DFT results

The (001) facet of CuNi4Se8 [F-43m, No. 216] (film thickness 14.8 Å) was studied in DFT-LDA, where its electronic DOS in a window of about ±0.2 eV centered on the Fermi energy equals 0.619 states/eV per atom.
Within r2SCAN meta-GGA, the (010) facet of AgSrBa2 [Pnma, No. 62] (film thickness 5.5 Å) is found to have an electronic DOS in a window of about ±0.2 eV centered on the Fermi energy of 1.179 states/eV per atom.
The (010) facet of cobalt sulfarsenide [Pmn21, No. 31] (film thickness 9.1 Å) was studied in GGA-PBEsol, where its electronic DOS in a window of about ±0.2 eV centered on the Fermi energy equals 0.312 states/eV per atom.
Within HSE03, NiPt3 [R-3m, No. 166] is found to have an electronic DOS in a window of about ±0.2 eV centered on the Fermi energy of 0.539 states/eV per atom, a degree of spin polarisation around EF of 8.86 % and a largest atomic spin magnetic moment of 1.333 μ_B.
Within HSE06 hybrid DFT, the (110) facet of Ni4Rh [I4/m, No. 87] (film thickness 7.9 Å) (remark: doubtful: the cells may be in different spin or electronic states, so their differences needn't come from the stated change) is found to have an electronic DOS in a window of about ±0.2 eV centered on the Fermi energy of 0.240 states/eV per atom, a degree of spin polarisation around EF of 0.87 % and a largest atomic spin magnetic moment of 1.108 μ_B.
Within TM, the (110) facet of GaPdCaSr [Amm2, No. 38] (film thickness 10.7 Å) is found to have an electronic DOS in a window of about ±0.2 eV centered on the Fermi energy of 0.716 states/eV per atom.
Within r2SCAN meta-GGA, the (111) facet of GaRh3 [Pm-3m, No. 221] (film thickness 10.9 Å) is found to have an electronic DOS in a window of about ±0.2 eV centered on the Fermi energy of 1.188 states/eV per atom.
Within HSE06 hybrid DFT, the (11-20) surface of SrAg2Zn [R3m] (9.1 Å film) is found to have an electronic DOS in a window of about ±0.2 eV centered on the Fermi energy of 0.354 states/eV per atom.
The (100) surface of B19 TiAu [Pmma] (4.6 Å film) was studied in r2SCAN meta-GGA, where its electronic DOS in a window of about ±0.2 eV centered on the Fermi energy equals 0.962 states/eV per atom, its degree of spin polarisation around EF equals 42.85 % and its largest atomic spin magnetic moment equals 1.326 μ_B.
Rh2Co [P-3m1] was studied in GGA-PBEsol, where its electronic DOS in a window of about ±0.2 eV centered on the Fermi energy equals 1.284 states/eV per atom, its degree of spin polarisation around EF equals -13.42 %, its GH equals 149.3 GPa, its Young's modulus E in the Hill approximation equals 378.0 GPa, its second-order elastic constant C11 equals 505.7 GPa and its second-order elastic constant C12 equals 170.3 GPa.
Within HISS, a (10-10) thin film of chromium monogermanide (thickness of about 12 Å, with substitution of the outermost Ge by Ga) is found to have an electronic DOS in a window of about ±0.2 eV centered on the Fermi energy of 0.332 states/eV per atom.
The (010) facet of MoCrAs2 [Pmc21, No. 26] (film thickness 12.5 Å) was studied in v2-sregTM, where its electronic DOS in a window of about ±0.2 eV centered on the Fermi energy equals 0.833 states/eV per atom.
The (100) facet of Ti5Ge [Cmmm, No. 65] (film thickness 3.9 Å) was studied in GGA-PBEsol, where its electronic DOS in a window of about ±0.2 eV centered on the Fermi energy equals 1.469 states/eV per atom.
Within r2SCAN meta-GGA, AlCuIrTi [F-43m, No. 216] is found to have an electronic DOS in a window of about ±0.2 eV centered on the Fermi energy of 0.779 states/eV per atom and an average vF of 2.947 10⁵ m/s.
The (10-10) facet of HfScP2 [R-3m, No. 166] (film thickness 6.4 Å) was studied in r2SCAN+SOC, where its electronic DOS in a window of about ±0.2 eV centered on the Fermi energy equals 0.628 states/eV per atom.
The (11-20) surface of TiHf2NbC4 [R3m] (4.8 Å film) was studied in GGA-PBEsol, where its electronic DOS in a window of about ±0.2 eV centered on the Fermi energy equals 0.430 states/eV per atom.
MoHf2Si2 [P4/mbm, No. 127] was studied in OFR2, where its electronic DOS in a window of about ±0.2 eV centered on the Fermi energy equals 0.316 states/eV per atom.
The (110) facet of CuNiCoTi [P4mm, No. 99] (film thickness 6.3 Å) was studied in GGA-PBEsol, where its electronic DOS in a window of about ±0.2 eV centered on the Fermi energy equals 0.877 states/eV per atom, its degree of spin polarisation around EF equals -29.86 % and its largest atomic spin magnetic moment equals 0.609 μ_B.
Within GGA-PBEsol, the (100) facet of PtCeSi [I41md, No. 109] (film thickness 6.1 Å) is found to have an electronic DOS in a window of about ±0.2 eV centered on the Fermi energy of 2.954 states/eV per atom.
Within r2SCAN meta-GGA, MnFe2Pt2Ni [P4/mmm] (remark: not the ground state) is found to have an electronic DOS in a window of about ±0.2 eV centered on the Fermi energy of 0.649 states/eV per atom, a degree of spin polarisation around EF of -51.43 % and a largest atomic spin magnetic moment of 3.880 μ_B.
Within DFT-LDA, titanium [R-3m, No. 166] is found to have an electronic DOS in a window of about ±0.2 eV centered on the Fermi energy of 1.302 states/eV per atom and an average vF of 2.658 10⁵ m/s.
The (110) surface of Co3Pt4Cu [P4/mmm] (9.5 Å film) was studied in r2SCAN meta-GGA, where its electronic DOS in a window of about ±0.2 eV centered on the Fermi energy equals 0.719 states/eV per atom, its degree of spin polarisation around EF equals -52.56 % and its largest atomic spin magnetic moment equals 2.262 μ_B.
The (11-20) facet of CuAg [R-3m, No. 166] (film thickness 5.5 Å) was studied in GGA-PBEsol, where its electronic DOS in a window of about ±0.2 eV centered on the Fermi energy equals 0.357 states/eV per atom.
Within r2SCAN meta-GGA, the (100) surface of SrGaSb [Pnma] (12.1 Å film) is found to have an electronic DOS in a window of about ±0.2 eV centered on the Fermi energy of 0.373 states/eV per atom.
Within GGA-PBEsol, the (001) facet of Nb2Ta2Ti2C3 [C2/m, No. 12] (film thickness 7.2 Å) is found to have an electronic DOS in a window of about ±0.2 eV centered on the Fermi energy of 0.835 states/eV per atom.
Within r2SCAN meta-GGA, the (11-20) facet of ZrSc2O [P63/mmc, No. 194] (film thickness 4.7 Å) is found to have an electronic DOS in a window of about ±0.2 eV centered on the Fermi energy of 1.255 states/eV per atom.
The (100) facet of Al2Cu2Ca [I4/mmm, No. 139] (film thickness 8.3 Å) was studied in DFT-LDA (remark: doubtful), where its electronic DOS in a window of about ±0.2 eV centered on the Fermi energy equals 0.505 states/eV per atom.
BiCa [P63/mmc, No. 194] was studied in HSE06 hybrid DFT, where its electronic DOS in a window of about ±0.2 eV centered on the Fermi energy equals 0.294 states/eV per atom and its average vF equals 8.762 10⁵ m/s.
Within r2SCAN meta-GGA, the (110) facet of cerium disilicide [I41/amd, No. 141] (film thickness 5.7 Å) (remark: doubtful: the average over energy may be far from the value at the Fermi level itself, and can even change the other way) is found to have an electronic DOS in a window of about ±0.2 eV centered on the Fermi energy of 1.948 states/eV per atom.
Within BLYP, C11b PdTi2 is found to have an electronic DOS in a window of about ±0.2 eV centered on the Fermi energy of 0.669 states/eV per atom and an average vF of 3.979 10⁵ m/s.
A (10-10) film of Sr6RhSb2 (about 8 Å thick (on the ordered crystal's own axes), with Ca for the outermost Sr) was studied in PBEsol+D3(BJ)-ATM, where its electronic DOS in a window of about ±0.2 eV centered on the Fermi energy equals 0.515 states/eV per atom.
Within GGA-PBEsol, the (11-20) facet of AlAuSr2 [R3m, No. 160] (film thickness 9.0 Å) is found to have an electronic DOS in a window of about ±0.2 eV centered on the Fermi energy of 0.886 states/eV per atom.